compound  space group  case  theory  length of the most stretched Ta–Al bond at 12.5% tensile strain [Å]  length of the most stretched Ta–Al bond at 15% tensile strain [Å]  length of the most stretched Ta–Al bond at 17.5% tensile strain [Å]  length of the most stretched Ta–Al bond at 20% tensile strain [Å]  length of the most stretched Ta–Al bond at 22.5% tensile strain [Å]
tantalum trialuminide (TaAl3)  I4/mmm  D022 structure, in tension along [110], other stresses relaxed  r²SCAN  3.049  3.117  3.185  3.252  3.320